{"compound": "BaIr2Si9", "space_group": "C2/c", "method": "r2SCAN", "shear modulus [GPa]": 86.5, "Young's modulus [GPa]": 213, "Poisson ratio": 0.23, "density [g/cm³]": 6.17, "hydrostatic bulk modulus [GPa]": 131, "universal anisotropy index": 0.05}